DFT results

free-standing rutile (P42/mnm) TiO₂(101) slab with 5 cation layers, nothing adsorbed on either face; one-shot HSE06 on r2SCAN+rVV10 orbitals and geometries (remark: not checked against measurements; these methods wrongly put other TiO2 phases below rutile); relative energy with respect to the bulk rutile phase (P42/mnm): 361.9 meV per cation